## Ba4GeP4 (space group P-43n, #218), (210) slab
r2SCAN+rVV10 results
remark: may be polar
surface energy: 0.76 J/m²